Calculated properties

Formula; Symmetry; Theory; Result
MoRu; Cmmm; r²SCAN; "N_4d(EF) of Mo in states/(eV·Mo atom) 0.48; N_4d(EF) of Ru in states/(eV·Ru atom) 0.34"
La3Fe2P2N3; No. 139; r²SCAN; "normalized volume derivative of the magnetic moment, (V/M)(dM/dV) 3.13; bulk modulus −V(∂P/∂V) 157 GPa"